First-principles data

1. C49 TiSi2 in Cmcm, (001) surface, 3.6 Å film: PBEsol nearest-neighbor distance averaged over all atoms 2.446 Å, vertical distance between the film's topmost and bottommost nuclei 1.977 Å, minimum nearest-neighbour distance 2.365 Å